Calculated properties

Calculations on N replacing C complexed with a C vacancy in 4H-carborundum (4H polytype, charge 0, spin 1/2, on the hexagonal site of C and the quasi-cubic site of C, about Cs symmetry, nucleus: C with 4 Si at 1.87 to 1.89 Å, 1.88 Å from the atom with the most spin, mean of 2 alike) with r2SCAN on HSE06 geometries (remark: in a test radical the isotropic part was over 25% off the all-electron value) yield an isotropic ¹³C hyperfine coupling a of 7.85 MHz and an axial ¹³C hyperfine coupling b (A∥ = a + 2b) of 2.02 MHz.

Calculations on a vacancy of C next to interstitial H in C [Fd-3m] (charge -1, spin 1, about C3v symmetry, nucleus: C with 4 C at 1.50 to 1.55 Å, 1.5 Å from the atom with the most spin, mean of 6 alike) with r2SCAN on HSE06 geometries (remark: in a test radical the isotropic part was over 25% off the all-electron value) yield an isotropic ¹³C hyperfine coupling a of -6.49 MHz and an axial ¹³C hyperfine coupling b (A∥ = a + 2b) of 1.12 MHz.